DFT results

Al6Re in Cmcm, interstitial Re | r2SCAN + transition-state theory with r2SCAN vibrations (remark: this method missed its lab check on diffusion in compounds; a lower path may exist) | log10 of the defect's own diffusion coefficient in cm²/s at 300 °C (along c): -16.8
ruthenium segregated at the W(001)∥TiN(001) coincidence interface, A = 0.80 nm² per solute, coincidence lattice of 8:9 surface meshes, azimuthal rotation 45°, TiN strained by -0.2% and -0.2% | RPBE (remark: the same calculation in r2SCAN missed its lab check; an idealized interface, with no sites tried inside the TiN) | Rice-Wang change in the work of separation per solute atom (negative if embrittling) (solute on the TiN fracture surface): 3.72 eV